DFT results

orthorhombic KGd2ONI2 (Cmme); r2SCAN+rVV10; largest atomic moment 6.82 μB; magnetisation 0.00 T; lead of parallel spins over the best other order -8.9 meV per magnetic atom